Computed values

Task: estimate the scalar-relativistic r2SCAN result for a pair of neutral Cl atoms in vacuum (energetically lowest electronic state obtained).
Answer: highest occupied molecular orbital (HOMO) energy at r = 1.6 Å -6.42 eV, highest occupied molecular orbital (HOMO) energy at r = 1.8 Å -7.10 eV and highest occupied molecular orbital (HOMO) energy at r = 2 Å -7.62 eV

Task: estimate the r2SCAN+rVV10 result for the band of the bend of OH bonded to two Al (the lower in wavenumber of 2 such; 2 modes per cell) at the reacting site before the step O-H* + SiH2Cl2 → O-SiH2Cl* + HCl on hydroxylated α-Al2O3(0001), with 15.3 bridging OH per nm² (1.4 nm² cell) (remark: such values missed their lab check in r2SCAN+rVV10; less sure, as it couples to atoms that were held).
Answer: lowest harmonic normal-mode frequency within the band 777 cm⁻¹ and highest harmonic frequency in the band 809 cm⁻¹